Task: estimate the binary-encounter-Bethe (BEB) theory on Hartree-Fock orbitals with an ωB97M-V threshold result for gaseous AlCl(OH)2 (name: chlorodihydroxoaluminium) (remark: not checked against measurements).
Answer: total electron-impact ionization cross section at 12 eV 0.00316 Å², total electron-impact ionization cross section at 15 eV 0.627 Å², total electron-impact ionization cross section at 20 eV 2.53 Å², total electron-impact ionization cross section at 30 eV 5.39 Å², total electron-impact ionization cross section at 50 eV 7.93 Å² and total electron-impact ionization cross section at 70 eV 8.63 Å²

Q: What does ωB97M-V//ωB97X-D3(BJ) give for the F⁻ + MoF$_{3}$Cl$_{2}$⁺ ion-pair channel of gas-phase MoF$_{4}$Cl$_{2}$ under electron impact (remark: not checked against measurements)?
A: The thermochemical threshold energy at 0 K is 9.42 eV.

Q: What does LAK on r²SCAN geometries give for a Ga atom (with a share of the trapped electrons; neighbours O at 1.88, 1.88, 1.90, 2.07 and 2.09 Å; nearest metal In at 2.93 Å; 2.24 Å from the defect) at an O vacancy (charge 0; the missing O was bonded to 3 In and 1 Ga; nearest metals In at 1.7 Å, In at 2.2 Å, Ga at 2.2 Å, In at 2.3 Å and Ga at 3.5 Å) in amorphous InGaZnO4 (remark: such values missed their lab check; a learned potential made the glass; it may ionize in a larger cell)?
A: The quadrupole coupling C_Q of ⁷¹Ga is -19.8 MHz and the field-gradient asymmetry η is 0.60.

Q: What does ωB97M-V/SMD//B3LYP-D4 give for the aqueous cleavage of the Si-C bond of Si(OH)3-CH2SiH3 (a cluster model of SiC or SiCO) by HF with H3O⁺ (3 further explicit waters, etchant at 1 mol/L, its parts already together, dissociative path) (remark: this method missed its lab check)?
A: The gas-phase electronic part of the Gibbs energy barrier at 25 °C is 19.1 kJ/mol, the continuum solvation part of the Gibbs energy barrier at 25 °C is 67.5 kJ/mol, the zero-point part of the Gibbs energy barrier at 25 °C is 7.1 kJ/mol, the thermal enthalpy part of the Gibbs energy barrier at 25 °C is -0.9 kJ/mol and the entropic (-TΔS) part of the Gibbs energy barrier at 25 °C is 57.0 kJ/mol.

Task: estimate the transition-state theory on r²SCAN+rVV10 result for the reaction RuCpEt(CO)2 → Ru(C5H5)(CO)2* + Et* (RuCpEt(CO)2 = dicarbonyl(cyclopentadienyl)(ethyl)ruthenium) on bare Mo(110) slab (supercell area 1.12 nm², p$_{gas}$ = 10 Pa) (remark: this method missed its lab check on sticking probabilities; with estimated vibrations).
Answer: log10 of the net rate per site in s⁻¹, ignoring competing reactions (150 °C) 4.2, log10 of the net rate per site in s⁻¹, ignoring competing reactions (250 °C) 4.2, log10 of the net rate per site in s⁻¹, ignoring competing reactions (350 °C) 4.1 and log10 of the net rate per site in s⁻¹, ignoring competing reactions (450 °C) 4.1

Q: What does PBE0-D3(BJ)//ωB97X-D3(BJ) give for the gas-phase ion-pair formation e⁻ + Rh(thd)(CO)2 → Rh(thd)(CO)⁻ + CO⁺ + e⁻ (thd: 2,2,6,6-tetramethyl-3,5-heptanedionato) (remark: not checked against measurements)?
A: The thermochemical threshold energy at 0 K is 14.72 eV.

Task: estimate the rev-vdW-DF2//r²SCAN+rVV10 result for the reaction Hf(NMe2)4 → Hf(NMe2)4* (between the inhibitors; Hf(NMe2)4 = tetrakis(dimethylamido)hafnium) at a full inhibitor layer of 1,2,4-triazole (bound by triazole → C2H3N3*; 3.8 per nm²), less one molecule per cell, on bare Ru(0001) slab (slab cell with a surface area of 1.57 nm²) (remark: not checked against measurements; the inhibitors move aside, over an unknown barrier; the top may be a constrained point on the way into the layer).
Answer: transition-state energy (relative to the separated reactants) -0.54 eV and activation barrier (from the adsorbed state) 0.27 eV

Q: What does r²SCAN+rVV10 give for nitrogen atom adsorbed on the clean (110) facet of RuAl (θ = 1.00 nm⁻²)?
A: The deformation energy of the surface is 0.21 eV, the interaction energy of the deformed adsorbate and surface is -6.02 eV, the nonlocal dispersion term of the adsorption energy is -0.10 eV, the zero-point energy change on adsorption is 0.09 eV and the highest harmonic wavenumber of the adsorbate is 616 cm-1.

Task: estimate the r²SCAN result for interfacial W at coincident Ru(0001)/TaN(0001) (WC type, N-terminated) (Γ = 1/1.01 atoms/nm², 16:13 interface supercell, twisted by 13.9°, TaN lattice strained 2.2% and 2.2%) (remark: this method missed its lab check; an idealized interface, with no sites tried inside the TaN; may not be fully relaxed; the fracture surfaces are metastable).
Answer: Rice-Wang change in the work of separation per solute atom (negative if embrittling) (solute on the TaN fracture surface) 0.69 eV and change in the work of separation per area (solute on the TaN fracture surface) 0.11 J/m²

Q: What does r²SCAN give for Si on Al's site next to a vacancy of Al in theta-Al2O3 [C2/m] (in the lowest form on its migration path) (remark: a rival form or path lies close; not checked against measurements)?
A: The lowest principal value of the elastic dipole (positive if it expands the crystal) (charge -2, Fermi level at the valence band top) is -19.2 eV, the middle principal value of the elastic dipole (positive if it expands the crystal) (charge -2, Fermi level at the valence band top) is 0.9 eV and the highest principal value of the elastic dipole (positive if it expands the crystal) (charge -2, Fermi level at the valence band top) is 5.8 eV.

Q: What does r²SCAN+rVV10 give for the reaction AsH3 → AsH2* + H* (with the H going to the surface's O, opening one of the surface's Si-O bonds) on a-SiO$_{2}$ with a surface OH coverage of 4.1 per nm² (slab cell with a surface area of 1.45 nm²) (remark: not checked against measurements; one patch of a glass that a learned potential made; the slab has a lower form)?
A: The reaction energy (from the separated reactants to the adsorbed products) is 0.62 eV.

Task: estimate the a collision-limit estimate on r²SCAN-D4//PBE0-D3(BJ) result for the gas-phase reaction ScCl3 → ScCl2 + Cl (remark: not checked against measurements).
Answer: log10 of an upper bound on the high-pressure rate constant in s⁻¹ (200 °C) -38.5, log10 of an upper bound on the high-pressure rate constant in s⁻¹ (300 °C) -28.8 and log10 of an upper bound on the high-pressure rate constant in s⁻¹ (400 °C) -22.0